Simulation summary

We ran transition-state theory on HSE06-D3(BJ)//r²SCAN+rVV10 on the reaction SiHCl2* → SiHCl* + Cl* (decomposition of an adsorbed fragment; the group's Cl moves to a surface Ge atom that is three or more bonds from its site, and its Si atom bonds to a surface Ge atom that is two bonds from its site) at the two atoms of one dimer (Ge-SiHCl2 and Ge-H) on otherwise clean germanium (001)-(2×1) surface (surface supercell of 2.56 nm²) (remark: r2SCAN+rVV10 missed its lab check on barriers; a state with two lone dangling bonds may have a lower, spin-polarized form; the reference surface relaxed to a lower form) and found that its decadic logarithm of the kinetic constant for passing over the barrier, k in s⁻¹, at 300 °C is 1.9, its decadic logarithm of the kinetic constant for passing over the barrier, k in s⁻¹, at 400 °C is 3.5 and its decadic logarithm of the kinetic constant for passing over the barrier, k in s⁻¹, at 500 °C is 4.7.
We ran transition-state theory on HSE06-D3(BJ)//r²SCAN+rVV10 with a ωB97M-V cluster correction on the reaction O-H* + Ta(NtBu)(NMe2)3 → O-Ta(NtBu)(NMe2)2* + HNMe2 (first ligand exchange) on hydroxylated α-cristobalite SiO₂(101) (single silanols, 4.9 OH/nm²) (simulation cell of area 1.63 nm²) (remark: r2SCAN+rVV10 missed its lab check on barriers; a barrierless path may exist; a lower path may exist) and found that its log10 k for the surface reaction of the adsorbed reactant (k in s⁻¹, 100 °C) is 10.8, its log10 k for the surface reaction of the adsorbed reactant (k in s⁻¹, 200 °C) is 11.1, its log10 k for the surface reaction of the adsorbed reactant (k in s⁻¹, 300 °C) is 11.4 and its log10 k for the surface reaction of the adsorbed reactant (k in s⁻¹, 400 °C) is 11.5.
When the etch step (*N)2(*NH)SiCl + HF(g) + H2O(g) → (*N)2(*NH)SiF + HCl(g) + H2O(g) (HF replacing Cl, with H2O as the proton's relay) on (0001) face of beta-Si₃N₄ carrying 6.0 NH₂ and 6.0 NH groups per square nanometer (in-plane cell area of 1.50 nm²) is calculated with transition-state theory on HSE06-D3(BJ)//r²SCAN+rVV10 (remark: r2SCAN+rVV10 missed its lab check on barriers; a higher saddle may lie on the way), the log₁₀ of the surface reaction rate constant k (s⁻¹) from the adsorbed state at 25 °C is -19.7, the log₁₀ of the surface reaction rate constant k (s⁻¹) from the adsorbed state at 250 °C is -5.3 and the log₁₀ of the surface reaction rate constant k (s⁻¹) from the adsorbed state at 600 °C is 2.5.